Simulation summary

hydroxylated monoclinic HfO2 (-111) facet with 2.3 terminal OH and 2.3 μ-OH groups per nm², O atom (in C2H7HfO3; bonded to C and Hf, and to Hf of the surface; one of 2 alike) of the adsorbed product of the step O-Hf(OMe)3* + H2O → O-Hf(OH)(OMe)2* + MeOH (earlier: Hf(OMe)4 monomer binds at O-H and loses OMe as MeOH), surface coverage 0.76 nm⁻² by r2SCAN+rVV10 (remark: the product may have lower forms) → bond length O-C 1.43 Å, bond length O-Hf 2.05 Å, bond length O-Hf (to the surface) 2.24 Å, height above the adsorbate-free surface's top heavy atom 0.4 Å
clean (110) surface of NiAl, Al atom (bonded to 3 N, and to Ni of the surface) of intact adsorbed Al(NMe2)3, surface coverage 1.08 nm⁻² by PBEsol ΔSCF on r2SCAN+rVV10 geometries (remark: its lab check passed, but had no case like this) → core-level Al 2p3/2 binding-energy shift (relative to the substrate's own line) 0.40 eV
dehydrated amorphous SiO2 with 1.4 free OH groups per nm² and strained, exposed Si atoms, reaction HfCl4 → HfCl3* + Cl* at a full inhibitor layer of butanethiol (bound by BuSH → C4H9S* + H*; 0.7 per nm²), supercell area of 1.45 nm² by rev-vdW-DF2//r2SCAN+rVV10 (remark: not checked against measurements; from a constrained structure, not a true saddle; one patch of a glass that a learned potential made; the slab has a lower form) → transition-state energy (relative to the separated reactants) -0.76 eV, activation barrier (from the adsorbed state) 0.04 eV, shift of the transition-state energy by the inhibitor (inhibited less uninhibited surface, each at its best site) -0.16 eV
interstitial C at the coincidence interface of Al3Sc(111) with Ta-terminated WC-type TaN(0001), one solute per 0.87 nm² of interface, lattice-matched at 1:4 surface cells with a 0° twist, mismatch strain of -1.6% and -1.6% taken up by TaN by DFT-PBEsol (remark: the same calculation in r2SCAN missed its lab check; an idealized interface, with no sites tried inside the TaN; a lower, rearranged form isn't counted; the conductor would break within itself first) → Rice-Wang change in the work of separation per solute atom (negative if embrittling) (solute on the TaN fracture surface) -0.33 eV
amorphous In-Ga-Zn oxide (In:Ga:Zn = 2:1:1), Zn atom (bonded to 4 O; 2.98 Å from the defect) at an O vacancy holding one H (charge +1; as H on metal; the missing O was bonded to 2 In and 1 Ga; nearest metals In at 2.1 Å, In at 2.4 Å, Zn at 2.6 Å, Ga at 2.7 Å and Zn at 3.1 Å) by DFT-r2SCAN (remark: not checked against measurements; a learned potential made the glass; without the cell's charged background, about 0.2 eV higher per unit of positive charge; with the core hole its sign may differ) → initial-state Zn 1s binding-energy shift (relative to its element's mean in the defect-free film) -0.46 eV, initial-state Zn 1s binding-energy shift (relative to the same atom without the defect) -0.13 eV
polar orthorhombic (Pca21) Hf0.5Zr0.5O2 with Al on 6.25% of the cation sites and Ta on 6.25% of the cation sites, (001) film at -2% biaxial strain, one quasi-random Hf14Zr14Al2Ta2O64 cell, single domain, axis 1 the long one and 3 along the polarization as counted from fluorite by r2SCAN+rVV10 (remark: not checked against measurements) → piezoelectric constant e33 -0.87 C/m², piezoelectric constant e31 -1.26 C/m², piezoelectric constant e32 -1.73 C/m², piezoelectric constant e15 -0.18 C/m², piezoelectric constant e24 0.70 C/m²
amorphous oxide with a metal composition of In:Ga:Zn = 1:2:1, In atom (neighbours O at 2.14, 2.17, 2.19, 2.19 and 2.20 Å; nearest metal Zn at 3.10 Å; 1.94 Å from the defect) at an O vacancy (charge +1; the missing O was bonded to 1 In, 2 Ga and 1 Zn; nearest metals Ga at 1.8 Å, In at 1.9 Å, Ga at 2.5 Å, Zn at 2.6 Å and Ga at 3.8 Å) by DFT-r2SCAN (remark: not checked against measurements; a learned potential made the glass; this method's Ga and In couplings were 30 to 70% too small in two measured radicals; the isotropic part lacks core polarization; this form is never the stable one in HSE06) → isotropic ¹¹⁵In hyperfine coupling 980 MHz, principal ¹¹⁵In hyperfine value (smallest in size) 938 MHz, principal ¹¹⁵In hyperfine value (middle in size) 941 MHz, principal ¹¹⁵In hyperfine value (largest in size) 1062 MHz
gaseous 1-methylcyclopentadiene (MeCpH), C atom (bonded to H and 2 C; C-C 1.35 to 1.50 Å), isolated gas-phase molecule by PBEsol ΔSCF on r2SCAN+rVV10 geometries → core-level C 1s binding energy (from the vacuum level, calibrated to one measured line) 289.85 eV, core-level C 1s binding-energy shift (relative to C bonded to 4 H in gaseous CH4) -0.99 eV
freestanding (0001)-oriented film of wurtzite AlN (P63mc, 6 cation layers thick), 2×2 surface unit cell (33 Å²) with 3 each of OH⁻ and H⁺ adsorbed on the positive and negative sides, respectively by one-shot HSE06 on r2SCAN+rVV10 orbitals and geometries (remark: this method missed its lab check; sensitive to the arrangement of H; the k-mesh can miss a band edge) → ionisation energy (from the bulk band edge, polarization's positive face) 6.43 eV, ionisation energy (from the bulk band edge, polarization's negative face) 4.82 eV
β-Si3N4(0001) with 6.0 NH2 and 6.0 NH per nm², band of the N-H stretch of weakly hydrogen-bonded NH bonded to two Si (one mode per cell) at the reacting site after the step N-H* + Si(nPr)Cl3 → N-Si(nPr)Cl2* + HCl, 1.5 nm² cell by DFT-PBEsol (remark: not checked against measurements; the product may have lower forms; rough, from few k-points) → infrared intensity (per cell, summed over both in-plane directions) 150 km/mol
reaction Ru(PhEt)(chd)* → Ru(cyclo[CH2CHCHCHCHCH])(PhEt)* + H* on Ru(0001) precovered with 10.1 H per nm², 1.59 nm² cell, PhEt: ethylbenzene, chd: 1,3-cyclohexadiene by r2SCAN+rVV10//rev-vdW-DF2 (remark: the same calculation in rev-vdW-DF2 missed its lab check on clean surfaces' barriers; the search may have missed a lower arrangement of the layer; any barrier to entering the layer is left out) → energy of the transition state relative to the gas-phase reactant -0.67 eV
amorphous InGaZnO4, O atom (neighbours Ga at 1.93 Å (which has 4 O), Zn at 2.01 Å (5 O), Zn at 2.06 Å (4 O), In at 2.23 Å (6 O); 3.59 Å from the defect) at an O vacancy (charge +2; the missing O was bonded to 1 In and 3 Zn; nearest metals Zn at 2.0 Å, In at 2.2 Å, Zn at 2.4 Å, Zn at 2.7 Å and Zn at 3.3 Å) by DFT-r2SCAN (remark: such values missed their lab check; a learned potential made the glass; includes a lasting rearrangement of the glass) → quadrupole coupling C_Q of ¹⁷O -2.56 MHz, field-gradient asymmetry η 0.85
a-Mo30Si45N25, prepared by melt quenching, static atoms by LDA + Kubo-Greenwood on PBEsol geometries (remark: the same calculation in r2SCAN missed its lab check on glasses; the true value may be far higher, owing to localization; such Si-rich glasses come out far too low; a learned potential made the glass) → residual resistivity 433 μΩ cm
amorphous oxide with a metal composition of In:Ga:Zn = 1:1:4, Zn atom (neighbours O at 1.93, 2.01 and 2.02 Å; H at 1.68 and 1.99 Å; nearest metal Zn at 2.65 Å; 1.68 Å from the defect) at an O vacancy holding two H (charge +1; as two H on metals; the missing O was bonded to 1 In and 3 Zn; nearest metals Zn at 1.8 Å, Zn at 1.9 Å, Zn at 2.1 Å, In at 2.6 Å and Ga at 3.2 Å) by LAK on r2SCAN geometries (remark: a learned potential made the glass; this form is never the stable one in HSE06) → net s spin on the atom (in its PAW sphere) 0.000 electrons, net p spin on the atom (in its PAW sphere) 0.010 electrons, net d spin on the atom (in its PAW sphere) 0.047 electrons
Ir substituting for one Ti atom at a depth of 1.0 Å in Si-terminated C54 TiSi2(111), lattice parameters a < b < c by RPBE on rescaled rev-vdW-DF2 geometries (remark: the same calculation in rev-vdW-DF2 missed its lab check on pure metals; the clean surface is partly reconstructed) → substitution energy (Ir taken from solid Ir, Ti returned to solid Ti) -0.19 eV, segregation energy (from the like site 4.7 Å deep, negative if this site is favored) -1.09 eV
acac/Ir(211), 1.09 nm² cell, acac: acetylacetonate by rev-vdW-DF2 (remark: not checked against measurements; a forced packing, past saturation) → mean formation energy per adsorbate (4.6 per nm², against CH4(g), H2O(g) and H2(g)) 4.85 eV
the aqueous reaction HCl + Zr(OH)3(NH2) → NH3 + ZrCl(OH)3, undissociated molecules at 1 mol/L in pure water, no explicit solvent by r2SCAN-D4/SMD//B3LYP-D4 (remark: checked against only a few measurements) → Gibbs energy of reaction at 25 °C -105.4 kJ/mol
amorphous oxide with a metal composition of In:Ga:Zn = 2:1:2, O atom (bonded to 1 In and 2 Zn at 1.82 to 2.09 Å), quenched sample no. 2, free of defects by DFT-r2SCAN (remark: such values missed their lab check; a learned potential made the glass) → quadrupole coupling C_Q of ¹⁷O 5.24 MHz, field-gradient asymmetry η 0.36
aqueous-phase Si–O bond scission in the SiO2 model cluster Si(OSiH3)2(OH)-OSiH3 by H2O with the assistance of F⁻, extra explicit waters: 3, etchant: 1 M, mechanism: associative by PBE0-D3(BJ)/SMD//B3LYP-D4 (remark: this method missed its lab check; the change with temperature is unreliable) → log10 of the Eyring rate per bond in s⁻¹ (80 °C, 1 mol/L of etchant) 0.4
cubic Ta (#229), fully relaxed (110)[1-10] shear deformation by DFT-r2SCAN → strain energy (at 1.4% shear strain) 0.5 meV/atom, strain energy (at 3.5% shear strain) 3.5 meV/atom, strain energy (at 7% shear strain) 14.4 meV/atom, strain energy (at 8.8% shear strain) 22.3 meV/atom, strain energy (at 9.6% shear strain) 26.8 meV/atom, strain energy (at 10.5% shear strain) 31.5 meV/atom
non-crystalline In-Ga oxide of metal composition In:Ga = 1:5, O vacancy holding one H (charge 0; as H on metal; the missing O was bonded to 3 Ga; nearest metals Ga at 1.9 Å, Ga at 1.9 Å, Ga at 2.0 Å, Ga at 3.1 Å and Ga at 3.6 Å) by HSE06 on r2SCAN geometries (remark: not checked against measurements; a learned potential made the glass; this form is never the stable one in HSE06) → standard deviation of the whole ESR pattern from In, Ga and H hyperfine splittings 157.3 mT, standard deviation of the whole ESR pattern from In, Ga and H hyperfine splittings (without the nucleus that adds most) 8.3 mT, participation ratio of the spin (as a share of a cell of about 180 atoms) 0.018
amorphous oxide with a metal composition of In:Ga:Zn = 1:4:1, O atom (bonded to 1 In and 3 Ga at 1.92 to 2.52 Å), quenched sample no. 1, free of defects by HSE06 on r2SCAN geometries (remark: such values missed their lab check; a learned potential made the glass) → quadrupole coupling C_Q of ¹⁷O 2.33 MHz
intermediate of the gas-phase reaction Al(CH3CH(CH3)O)(CH3)2 + cyclo[OSiH2OSiH2OSiH2] → Al(OSiH2OSiH2OSiH2OCH(CH3)2)(CH3)2, singlet, with both the old and the new bonds; second reactant: a molecular model of a siloxane ring of three Si; surface modeled: silica by ωB97X-D3(BJ) → Si-O distance (bond that the reaction forms) 1.92 Å, Si-O Mayer bond order (bond that the reaction forms) 0.54
EtI adsorbed on Si0.5Ge0.5(100)-(2×1), with one H on each dimer atom, coverage 0.82 per nm², intact by HSE06-D3//r2SCAN+rVV10 (remark: not checked against measurements; one random arrangement of the alloy) → adsorption energy (negative if bound) -0.47 eV